Calculated properties

the gas-phase dissociation ZnMe2(OMe2)⁺ → ZnMe(OMe2)⁺ + CH3 by ωB97M-V//ωB97X-D3(BJ) (remark: not checked against measurements) -> energy change on dissociation at 0 K 0.44 eV
H-terminated 4H-SiC(000-1) (except at the reaction site), reaction SiH2Cl* + H* → SiH2* + HCl(g) (elimination from an adsorbed fragment; the group's Cl leaves with the other site's H, and its Si atom bonds to that site) at two neighbouring top atoms (C-SiH2Cl and C-H), 0.98 nm² supercell by transition-state theory on HSE06-D3(BJ)//r²SCAN+rVV10 with a ωB97M-V cluster correction (remark: not checked against measurements) -> log₁₀(k/s⁻¹) for barrier crossing at 1100 °C 2.3, log₁₀(k/s⁻¹) for barrier crossing at 1350 °C 4.0, log₁₀(k/s⁻¹) for barrier crossing at 1600 °C 5.2